Simulation summary

Formula	Symmetry	Theory	Result
thulium(III) formate	R3m, rhombohedral	r2SCAN	modulus of rigidity (G) 41.0 GPa; elastic modulus (E) 108 GPa; lateral contraction ratio ν 0.32; density ρ 4.26 g/cm³; B 97.9 GPa; universal elastic anisotropy (AU) 0.27
Cs3Ge2Br5Cl2	I4/mmm, tetragonal	r²SCAN+rVV10	volume 34.9 Å³ per atom
CaSb3	P-1, triclinic	r²SCAN+rVV10	opaque-surface solar absorptance α_sol 47 %; T_lum (film thickness 10 nm) 15 %; hyperbolic window width 0.00 eV; average interband contribution to Im(ε) in the 800–2500 nm range 12
ScPd2Si	Cmcm, orthorhombic	r2SCAN	number of electrons in occupied 3d states per Sc atom 1.8; barycentre of the filled part of the Sc 3d band referenced to the Fermi energy -2.25 eV; number of electrons in occupied 4d states per Pd atom 9.2; barycentre of the filled part of the Pd 4d band referenced to the Fermi energy -3.86 eV; number of electrons in occupied 3p states per Si atom 3.0; barycentre of the filled part of the Si 3p band referenced to the Fermi energy -4.03 eV